First-principles data

formula; symmetry; theory; result
orthorhombic K2UCl5 (potassium uranium chloride); Pnma; r2SCAN+U; "shortest U–Cl bond length 2.81 Å; shortest K–Cl bond length 3.17 Å"
orthorhombic intermetallic Sc2ZrIr; Pnma; r2SCAN; "shortest Zr–Ir bond length 2.56 Å; shortest Sc–Ir bond length 2.68 Å"
monoclinic Li6NiFe(CO3)2(PO4)2; Pm; r2SCAN+U; "shortest C–O bond length 1.28 Å; shortest P–O bond length 1.52 Å; shortest Li–O bond length 1.87 Å; shortest Ni–O bond length 2.00 Å; shortest Fe–O bond length 2.01 Å"
tetragonal TiMo5Si2 (titanium molybdenum silicide); P-4m2; r2SCAN; "shortest Ti–Mo bond length 2.42 Å; minimum Mo–Mo interatomic distance 2.45 Å; shortest Mo–Si bond length 2.70 Å"
trigonal TaVC (tantalum vanadium carbide); P3m1; r2SCAN; "shortest V–C bond length 2.05 Å; shortest Ta–C bond length 2.17 Å"
orthorhombic Eu(BH4)2; Fdd2; r2SCAN; "shortest B–H bond length 1.22 Å; shortest Eu–H bond length 2.44 Å"
orthorhombic MoMn4SiC; Cmc2_1; r2SCAN; "shortest Mn–C bond length 2.01 Å; shortest Mo–C bond length 2.15 Å; shortest Mn–Si bond length 2.37 Å; minimum Mn–Mn interatomic distance 2.39 Å"
orthorhombic Ba2HgS3 (barium mercury sulfide); Pnma; r2SCAN+rVV10; "shortest Hg–S bond length 2.55 Å; shortest Ba–S bond length 3.11 Å"
tetragonal Ac2Fe3CoSi4 (actinium iron cobalt silicide); P-4m2; r2SCAN; "shortest Co–Si bond length 2.32 Å; shortest Fe–Si bond length 2.32 Å; shortest Ac–Si bond length 3.31 Å"
orthorhombic Ba(OH)2·H2O; Pmc2_1; r2SCAN+rVV10; "shortest O–H bond length 0.97 Å; shortest Ba–O bond length 2.75 Å"
monoclinic Na2BiInTe4 (sodium bismuth indium telluride); P2/m; r2SCAN+rVV10; "shortest In–Te bond length 3.01 Å; shortest Bi–Te bond length 3.12 Å; shortest Na–Te bond length 3.18 Å"
YAgGa3; I4mm; r2SCAN; "shortest Ag–Ga bond length 2.48 Å; shortest Y–Ga bond length 3.08 Å"